Calculated properties

Al2B3N5 in I-4m2, at 10 GPa by rMS-RPBEl → theoretical bandgap energy 2.69 eV
Ba2Ga4Te5Se3 in Pm, no. 6 by DFT-HSE06 → theoretical bandgap energy 1.80 eV